Computed values

V4Fe2NiB7N7Br6Cl8 in P1 / DFT-HSE06 / calculated least direct gap: 2.43 eV
ZrYLiON2 in Imm2 / DFT-HSE06 / calculated least direct gap: 2.87 eV / calculated band gap with spin-orbit coupling: 2.79 eV
NiVO5As in C2/c / r²SCAN+U / calculated least direct gap: 1.40 eV
MgSrH4 in Cmc21 / DFT-HSE06 / calculated least direct gap: 4.25 eV
ScSbO4 in I41md / DFT-r2SCAN / calculated least direct gap: 2.00 eV
MgTiTeO6 in P312 / r²SCAN+U / calculated least direct gap: 3.07 eV
CaSiAs2 in I-42d / DFT-r2SCAN / calculated least direct gap: 1.80 eV
AuCdS2 in P-1 / DFT-HSE06 / calculated least direct gap: 1.46 eV
NiMg4Ca2Se7 in R-3m / DFT-HSE06 / calculated least direct gap: 2.34 eV
LiKO2 in Cmme / r²SCANh / calculated least direct gap: 5.40 eV / density: 2.62 g/cm³ / energy above competing phases: 50 meV/atom
BeSrO2 in I-42d / DFT-HSE06 / calculated least direct gap: 6.55 eV
GeSiN2S in C2 / r²SCAN+rVV10 / calculated least direct gap: 2.28 eV
VCsF3 in P63/mmc / DFT-HSE06 / calculated least direct gap: 3.67 eV / density: 4.19 g/cm³
NiCaLi2O3 in R3m / DFT-HSE06 / calculated least direct gap: 5.34 eV
Al2PdBaO5 in Cmcm / DFT-HSE06 / calculated least direct gap: 4.11 eV / density: 4.86 g/cm³
AlCdSbSe in R3m / DFT-HSE06 / calculated least direct gap: 1.27 eV